First-principles data

- ordered GeS$_{0.25}$Se$_{0.75}$ (Pm, No. 6), -2.25% uniaxial deformation along [010]: rev-vdW-DF2 strain energy 1.987 meV atom⁻¹, uniaxial tensile stress (negative in compression) -1.256 GPa